Calculated properties

Compound; Space group; Case; Theory; Remark; Result
La adatom on the Si-terminated LaSi2(101) surface (ThSi2 structure); -; top atoms rearranged into the most stable geometry found in the bulk-terminated surface cell; PBEsol + transition-state theory with r2SCAN vibrations; "the same calculation in r2SCAN missed its lab check on pure metals' adatoms; its lowest form is La on Si's site plus Si adatom; a lower path may exist; this form of the face wouldn't be stable in equilibrium"; "decimal logarithm of the defect diffusivity in cm²/s for surface migration along [010] at 300 °C -10.5; log10 of the surface diffusion coefficient for mass transport times layer thickness, δD_s in cm³/s, at 100 °C along [010] for the stoichiometric crystal -42.6; log10 of the surface diffusion coefficient for mass transport times layer thickness, δD_s in cm³/s, at 300 °C along [010] for the stoichiometric crystal -31.0; log10 of the surface diffusion coefficient for mass transport times layer thickness, δD_s in cm³/s, at 400 °C along [010] for the stoichiometric crystal -27.7"
molybdenum disilicide; I4/mmm; native Mo interstitial (Mo_i); r2SCAN + transition-state theory with r2SCAN vibrations; "this method missed its lab check on diffusion in compounds; its lowest form is Mo on Si's site plus Si interstitial; a lower path may exist"; log10 of the defect diffusion coefficient along the c axis in cm²/s at 300 °C -24.1